{"compound": "BaNi4As3", "space_group": "P4/mmm", "method": "r2SCAN", "ρλ product along the least favorable axis [×10⁻¹⁶ Ω m²]": 74.4}